Calculated properties

Calculations on KRbNaInF6 (F-43m) with PBEsol+D3 yield a Debye temperature derived from elastic moduli of 335.9 K.
Calculations on Zn3Al (Pm-3m) with BEEF-vdW yield a calculated bandgap energy of 0.00 eV.
Calculations on AlB2-type chromium diboride (+1.5% shear deformation between [1-100] and [11-20]) with r²SCAN+SOC yield a net magnetization of 0.67 μ_B/atom.
Calculations on SrGeN2 (I-42d) with GLLB-SC yield a calculated bandgap energy of 4.72 eV.
Calculations on LiZrPtIn (F-43m) (+2% (001) biaxial strain, out-of-plane dimension fixed) with MS2 yield a calculated bandgap energy of 0.97 eV.
Calculations on ordered Mg0.5Zn0.5O (P-4m2) (at 3 GPa) with PET-OMAD-S (machine-learned potential) yield an average volume per atom of 11.6 Å^3/atom.
With DFT-PBEsol, we obtain for AlGe3C3N (Pm) an electron effective mass m* of 0.40 m0.
Calculations on Hf2SiPTe2 (P-4m2) with HSE06+D3(BJ) yield a C33 of 71.85 GPa, a C44 of 42.85 GPa and a Poisson's ratio (Voigt–Reuss–Hill average) of 0.200.
With DFT (r2SCAN), we obtain for LiScAuTl (F-43m) (remark: doubtful: the gap is so narrow that the bands may be inverted) a harmonic mean of the directional hole effective masses of 0.325 m0.
Calculations on NiCu2Sn2 (P-6m2) with DFT (r2SCAN) yield an average volume per atom of 16.2 Å^3/atom.
Calculations on CuGaGe (P4/nmm) with r²SCAN+SOC yield a density of states N(E) averaged over approximately E_F ± 0.2 eV of 0.369 states/eV per atom.
With DFT (LDA), we obtain for HgPbS2 (P-4m2) (at 1.5 GPa) a calculated bandgap energy of 0.28 eV.